First-principles data

SrPtH3 (Pm-3m); DFT-r2SCAN; formation energy -0.62 eV/atom